Simulation summary

At the RPBE//rev-vdW-DF2 level, RuCp2 adsorbed on Ru(10-15) (remark: the same calculation in rev-vdW-DF2 missed its lab check on binding energies; some starts fell apart, so it may be short-lived) shows a ΔG_ads (harmonic approximation, 200 °C, 10 Pa) of 0.49 eV, a ΔG_ads (harmonic approximation, 300 °C, 10 Pa) of 0.75 eV and a ΔG_ads (harmonic approximation, 400 °C, 10 Pa) of 1.00 eV. According to HSE06//r2SCAN+rVV10, hydroxylated monoclinic HfO2(001), with 7.6 bridging OH per nm², after replacing 0.9 OH per nm² by F (1.05 nm² cell) has a change in vacuum level on surface modification, aligned to the potential in the slab interior of 0.17 eV. At the transition-state theory on optB88-vdW//r2SCAN+rVV10 level, the reaction O-[C5H13O2Si]* + Hf(OtBu)4 → O-Hf(OtBu)3* + [C5H13O2Si]OtBu (Hf(OtBu)4 = tetrakis(tert-butoxo)hafnium) at a full inhibitor layer of trimethoxy(propyl)silane (bound by Si(nPr)(OMe)3 + H* → SiC5H13O2* + CH4O; 2.8 per nm²) on amorphous SiO2 surface bearing 4.1 OH groups per nm² (at a gas pressure of 10 Pa, in a 1.45 nm² simulation cell) (remark: not checked against measurements; from a constrained structure, not a true saddle; one patch of a glass that a learned potential made; the final products' energy is unknown; the slab has a lower form; with estimated vibrations) shows a log10 of the site-normalized net reaction rate in s⁻¹ at 150 °C, with competing channels neglected of -58.9, a log10 of the site-normalized net reaction rate in s⁻¹ at 250 °C, with competing channels neglected of -49.2 and a log10 of the site-normalized net reaction rate in s⁻¹ at 350 °C, with competing channels neglected of -42.6. At the r2SCAN+rVV10 level, a shorted capacitor of wurtzite GaN (0001) between Ta-ended TaN(111) electrodes (8 cation planes thick, rock-salt TaN strained to fit the film, single domain, planes counted from the interface that the polarization points away from) (remark: not checked against measurements; an interface reacted) shows an out-of-plane polar displacement of cations relative to anions in cation layer 1 of 0.62 angstrom, an out-of-plane polar displacement of cations relative to anions in cation layer 2 of 0.63 angstrom, an out-of-plane polar displacement of cations relative to anions in cation layer 3 of 0.63 angstrom, an out-of-plane polar displacement of cations relative to anions in cation layer 4 of 0.63 angstrom, an out-of-plane polar displacement of cations relative to anions in cation layer 5 of 0.63 angstrom and an out-of-plane polar displacement of cations relative to anions in cation layer 6 of 0.63 angstrom. According to HISS, Ru on Al's site in α-Al2O3 (R-3c) (net spin 2 μB at charge +1 and 1 μB at charge 0) (remark: this method missed its lab check) has a donor level (1+/0) above E_v of 3.12 eV and a donor level (1+/0) below E_c of 6.32 eV. At the r2SCAN with semicore states level, a Zn atom (bonded to 4 O at 1.88 to 2.11 Å) in amorphous InGaZnO4 (cooled at 3 K/ps) (defect-free, quenched sample 3) (remark: such values missed their lab check; a learned potential made the glass) shows a C_Q(⁶⁷Zn) of 27.7 MHz. According to RPBE//rev-vdW-DF2, CCHCHCC adsorbed on the O-precovered (8.5 nm⁻²), Al/Ni-terminated NiAl(110) surface (supercell area of 0.94 nm²) (remark: the same calculation in rev-vdW-DF2 missed its lab check on clean surfaces; the layer rearranges into a higher form than its reference, and a lower one may exist) has a formation energy relative to CH4(g) and H2(g) of 9.85 eV and an adsorption energy difference from the bare surface (positive if weaker) of 1.03 eV. According to r2SCAN+rVV10, w-Al0.67Sc0.33N:La with La at 16.7% of cation sites ((0001) film, equibiaxial strain 0%, one SQS realization (Al24Sc16La8N48), single polarization domain) (remark: this method missed its lab check) has a piezoelectric modulus d33,f of a laterally clamped film along the surface normal of 10.56 pm/V. At the transition-state theory on optB88-vdW//r2SCAN+rVV10 level, the reaction Hf(OtBu)4 → C16H35HfO4* + H* (by C-H scission; Hf(OtBu)4 = tetrakis(tert-butoxo)hafnium) at a full inhibitor layer of pyridine (bound by pyridine → C5H4N* + ½ H2; 4.7 per nm²), less one molecule per cell, on clean (110) surface of tungsten (at a gas pressure of 10 Pa, in a 1.48 nm² simulation cell) (remark: not checked against measurements; the inhibitors move aside, over an unknown barrier; with estimated vibrations) shows an Arrhenius activation energy for reaction from the adsorbed state (250 °C) of 1.25 eV, a log10 of the rate constant from the adsorbed state in s⁻¹ at 250 °C of -2.3, a lg(k_rev/s⁻¹), T = 250 °C of 10.8 and a log10 of the reaction probability per surface collision at 250 °C of -11.1. At the B2GP-PLYP-D3(BJ)//ωB97X-D3(BJ) level, gaseous Mo(OH)⁻ (quintet, anion of: hydroxomolybdenum) shows a relative electronic energy of the septet state (quintet = 0) of 0.32 eV. At the r2SCAN + harmonic transition-state theory level, F migration by the interstitial mechanism in TiAl3 (I4/mmm) (in the fastest direction, within the (001) plane) (remark: not checked against measurements) shows a log₁₀[D(100 °C)/(m² s⁻¹)] of -9.3, a log₁₀[D(400 °C)/(m² s⁻¹)] of -8.3, a log₁₀[D(800 °C)/(m² s⁻¹)] of -7.8, an activation energy for diffusion from the Arrhenius slope at 400 °C of 0.16 eV and a log10 of the diffusion pre-exponential factor D_0 (m²/s) at 400 °C of -7.1. According to scalar-relativistic MP2, an isolated pair of neutral He and Fe atoms (lowest electronic state found, relative to the separate atoms) (remark: not checked against measurements) has an interaction energy ΔE_int at 0.25 Å of 754.1 eV, an interaction energy ΔE_int at 0.3 Å of 491.6 eV, an interaction energy ΔE_int at 0.35 Å of 331.0 eV, an interaction energy ΔE_int at 0.4 Å of 229.7 eV, an interaction energy ΔE_int at 0.45 Å of 164.1 eV and an interaction energy ΔE_int at 0.5 Å of 120.4 eV. At the DFT-LDA level, Li-Ga co-doped h-BN-like ZnO (4.17% Li, 4.17% Ga of cation sites), constrained to be planar (fully relaxed, single Zn44Li2Ga2O48 SQS) (remark: not checked against measurements) shows a ΔE vs. wurtzite (B4) of 110.5 meV per formula unit. According to CCSD(T)//ωB97X-D3(BJ), the gas-phase ligand exchange Rh(CH2CHCHCH2)Cp + AlCl3 → Rh(CH2CHCHCH2)Cl + AlCpCl2 (remark: not checked against measurements) has an enthalpy of reaction at 298 K of 172.4 kJ/mol. According to transition-state theory on r2SCAN+rVV10, tetrakis(dimethylamido)hafnium adsorbed on clean CoSi2(111) surface with Si-Co-Si trilayer termination (at a gas pressure of 10 Pa, in a 1.10 nm² simulation cell) (remark: not checked against measurements) has a log10 of the equilibrium site occupancy (fraction of sites) by the intact molecule at 250 °C, neglecting reactions of 0.0. At the optB88-vdW//r2SCAN+rVV10 level, the reaction C5H13O2Si* + H2O → C5H14O3Si + H* at a full inhibitor layer of trimethoxy(propyl)silane (bound by Si(nPr)(OMe)3 + H* → SiC5H13O2* + CH4O; 2.0 per nm²) on amorphous TiO2 surface bearing 4.1 OH groups per nm² (surface cell area 1.46 nm²) (remark: r2SCAN+rVV10 missed its lab check on layers' densities and losses; one patch of a glass that a learned potential made; the reference surface relaxed to a lower form) shows a surface reaction barrier starting from the adsorbed state of 1.54 eV, an E_TS relative to the separated reactants of 0.70 eV, an energy of the adsorbed products relative to the separated reactants of 0.06 eV, a net reaction energy with reactants and products at infinite separation of 1.48 eV and a gaseous product desorption energy of 1.42 eV. At the r2SCAN+rVV10 level, a free-standing rutile (P42/mnm) GeO2(101) slab with 5 cation layers (no adsorbates) (remark: not checked against measurements) shows an effective coordination number (ECoN) of cation layer 1, counted from the surface (average of the two surfaces) of 4.1, an effective coordination number (ECoN) of cation layer 2, counted from the surface (average of the two surfaces) of 6.0 and an effective coordination number (ECoN) of cation layer 3, counted from the surface (average of the two surfaces) of 6.0. According to HSE06 hybrid DFT, a C atom (bonded to 4 Si at 1.83 to 1.91 Å; 2.7 Å from the defect's centre; 1.4 Å into the 4H-SiC from the interface at the Si face (0001) of 4H-SiC) at a C dangling bond (backed by three Si, a C adatom on the hollow site) (charge -1; 0.4 Å into the amorphous SiO2 from the interface at the Si face (0001) of 4H-SiC) in a stack of SiO2 on the polar faces of 4H-SiC (model 4) (remark: one small model of the interface) has a ground-state intrinsic atomic orbital charge q_IAO of C of -1.13 e. At the HSE06 on r2SCAN geometries level, a Zn atom (bonded to 5 O; 3.79 Å from the defect) at an O vacancy holding one H (charge -1; as H on metal; the missing O was bonded to 3 In and 1 Ga; nearest metals Ga at 2.3 Å, In at 2.3 Å, In at 2.4 Å, In at 2.5 Å and Zn at 3.1 Å) in a-In–Ga–Zn–O with cation ratio In:Ga:Zn = 1:2:1 (remark: such values missed their lab check; a learned potential made the glass; it may ionize in a larger cell; metals trap two of the electrons, and in HSE06 such forms are almost never as stable as charge +1; includes a lasting rearrangement of the glass) shows a C_Q(⁶⁷Zn) of 22.0 MHz. According to rev-vdW-DF2, Al(CH3CH(CH2)CH3)F2 adsorbed on Al/Co-terminated CoAl(110) has a shortest Al-Co distance (adsorbate Al, surface Co) of 2.35 angstrom, a nearest-neighbour distance from adsorbate Al to surface Al of 2.88 angstrom, a shortest F-Al distance (adsorbate F, surface Al) of 1.96 angstrom, an Al-C bond length of the adsorbed species of 1.98 angstrom, a d_C–C of the adsorbed species of 1.53 angstrom and a C-H bond length of the adsorbed species of 1.15 angstrom. According to HSE06 on r2SCAN+rVV10 geometries, rutile TiO2 with 6 Ge for Ti in 8 formula units (one quasi-random cell, stress-free, space group Imm2) (remark: not checked against measurements) has a calculated E_gap of 3.69 eV. At the r2SCAN with an RPA correction level, the I2-type BSF on (0001) in hexagonal beryllium oxide (No. 186) (remark: the same calculation in r2SCAN missed its lab check) shows a fault energy per unit area of 78.7 mJ/m². At the HSE06-D3(BJ)//r2SCAN+rVV10 level, the etch step (*Ge)2GeCl2 → the surface without it + GeCl2(g) (GeCl2 leaving; once the site has reacted with 1 HCl) on Ge(111) terminated with one Cl per outermost Ge atom (1.25 nm² supercell) (remark: not checked against measurements; includes the strain of a crowded layer) shows a ΔE_r for forming the adsorbed products, before they desorb of 0.91 eV. At the harmonic transition-state theory on r2SCAN+rVV10//rev-vdW-DF2 level, the reaction Mo((CH3)3CNH)((CH3)3CN)(NH)* → Mo((CH3)3CN)(NH)* + (CH3)3CNH* on Mo/N-terminated β-Mo2N(001) (remark: the same calculation in rev-vdW-DF2 missed its lab check on barriers; the program warned about an electronic state) shows a log10(k_f/s⁻¹) at 200 °C of 7.6, a log10(k_f/s⁻¹) at 300 °C of 8.5, a log10(k_f/s⁻¹) at 400 °C of 9.1 and a log10 k_b (s⁻¹ per site, unit coverages) at 300 °C of 7.8. According to DFT (PBEsol), the Σ19 (532)[-111] symmetric tilt grain boundary in rock-salt MgO (remark: not checked against measurements) has a separation work of 1.85 J/m^2. According to r2SCAN+rVV10, the reaction Si-C + H2O → Si-OH + H-C of one molecule with one Si-C bond in H-containing amorphous SiOCN (11 at.% H, simulated as Si40O40N18C10H14) (at one 1.86 Å bond picked as typical, with the attacked Si bonded to 2 O, 1 N and 1 C, and the leaving C to 2 H and 2 Si at angles of 109°, 110° and 112° to the bond, with the molecule beside it, before it reacts) (remark: the glass is a bond-switching model) has a Bader charge on the attacked Si atom of 3.12 e, a partial charge (Bader) on the leaving C of -1.47 e, a Bader charge of the oxygen from the molecule of -1.30 e and a transferred-H Bader charge of 0.64 e. At the r2SCAN meta-GGA level, a Ga atom (with a share of the trapped electrons; neighbours O at 1.88, 1.88 and 1.88 Å; nearest metal In at 2.97 Å; 1.67 Å from the defect) at an O vacancy (charge 0; the missing O was bonded to 2 In and 1 Ga; nearest metals Ga at 1.7 Å, In at 1.9 Å, In at 2.0 Å, Ga at 3.7 Å and In at 3.7 Å) in amorphous InGaO_x (In/Ga = 1/1) (remark: not checked against measurements; a learned potential made the glass; the structure isn't a minimum in HSE06; with the core hole its sign may differ) shows an initial-state Ga 1s binding energy relative to the average for gallium in the defect-free film of 0.34 eV and a Ga 1s binding energy shift without final-state effects, relative to the same atom in the absence of the defect of 0.47 eV. According to r2SCAN meta-GGA, a self-supporting film (orientation (111), thickness 1.24 nm) of cubic nickel disilicide (No. 225) (atomic layers: 12, termination: Si on Ni (both surfaces), as-cut outer layer spacing: 0.78 Å, adsorbate: Cl (ordered, top surface, 8 atoms/nm²), temperature: 300 K, current direction: [10-1], projection: atomic spheres) has a G_ads/G_total (ballistic, adsorbed Cl) of 3.0 %, a G_layer/G_total (ballistic, layer 1 from the top, Si) of 4.4 %, a G_layer/G_total (ballistic, layer 2 from the top, Ni) of 14.6 %, a G_layer/G_total (ballistic, layer 3 from the top, Si) of 3.3 %, a G_layer/G_total (ballistic, layer 4 from the top, Si) of 3.8 % and a G_layer/G_total (ballistic, layer 5 from the top, Ni) of 14.0 %. At the rev-vdW-DF2 level, NH3 adsorbed on Al/Ir-terminated IrAl(110) (remark: this method missed its lab check) shows an adsorption energy E_ads (negative = bound) of -0.94 eV. At the rev-vdW-DF2//r2SCAN+rVV10 level, an inhibitor layer of ethanol (bound by EtOH → C2H5O* + ½ H2) on clean (111) surface of platinum (surface cell area 1.67 nm²) (remark: r2SCAN+rVV10 missed its lab check on layers' densities and losses) shows a reaction energy per additional molecule on increasing the coverage from 3.6 to 4.2 nm⁻² of -0.10 eV and a reaction energy per additional molecule on increasing the coverage from 4.2 to 4.8 nm⁻² of 0.13 eV. According to rev-vdW-DF2, the reaction Rh(CH3C(O)CHC(CH2)O)(acac)2* → Rh(acac)2* + CH3C(O)CHC(CH2)O* on Rh(111) (acac: acetylacetonate) (remark: this method missed its lab check) has an activation energy (E_a) relative to the adsorbed reactant state of 0.96 eV. At the PBE0-D3(BJ)//ωB97X-D3(BJ) level, the vapor-phase conversion of WF6 and AlH3 into WHF5 and AlH2F by exchange of ligands (remark: not checked against measurements) shows an enthalpy change at 298 K from the separated reactants to the singlet activated complex of step 2 of 2 of -52.6 kJ/mol.